Simulation summary

Within r²SCAN+rVV10, the reaction Si-O + H2 → Si-H + H-O of one molecule with one Si-O bond in bond-switching model of amorphous SiO2 at normal density (in the reactant complex for cleavage of one typical Si–O bond (length 1.6 Å, Si–O–Si angle 147°, Si center bound to 4 O, departing O to 2 Si)) (remark: the glass is a bond-switching model) is found to have a Si–O distance (attacked atom to leaving atom) of 1.60 Å, an internuclear distance r between the target silicon and the molecule's hydrogen atom that attacks it of 6.58 Å, a H···H distance (attacking atom of the molecule to transferred atom) of 0.75 Å and a distance between the leaving-group oxygen and the transferring hydrogen of 5.02 Å.